CeIn5(BO3)6 [#147] was studied in r2SCAN meta-GGA, where its shear modulus G equals 67 GPa and its Young's modulus of elasticity equals 176 GPa.
Within GGA-PBEsol, WOsIr2 [#10] is found to have a shear modulus G of 213 GPa and a Young's modulus of elasticity of 538 GPa.
Within r2SCAN meta-GGA, Ni6Cd2TlSn2 [#164] is found to have a shear modulus G of 33 GPa and a Young's modulus of elasticity of 87 GPa.
In4SiTe3Se [#205] was studied in r2SCAN+rVV10, where its shear modulus G equals 20 GPa and its Young's modulus of elasticity equals 50 GPa.